Simulation summary

| Compound | Space group | Functional | Result |
|---|---|---|---|
| Ca2Li2HfSe5 | C2/m, No. 12 | r²SCAN+D3(BJ) | conduction-band effective mass 0.41 m_0 |
| LaGaSi | C2/m, No. 12 | vdW-DF-cx | average DOS within approximately ±0.2 eV of the Fermi level 0.453 states/eV per atom |